DFT results

Calculations on the (110) surface plane of Z phase (NbCrN) (4.2 Å thick) with HSE06 (remark: doubtful: it includes the strain energy of another functional's geometry) yield a surface energy of 2.26 J m-2. Calculations on a substitutional Hg impurity at the Tl site (site 1 of 2) in CsRbTl2I4 (P2/m, No. 10) (1 of 8 replaced) with HSE06 yield a calculated widest band gap in the vicinity of the Fermi level of 2.082 eV, a calculated energy gap between occupied and unoccupied states of 0.819 eV, a net spin magnetic moment per cell of 1 Bohr magnetons and a maximum site-projected spin moment of 0.480 Bohr magnetons.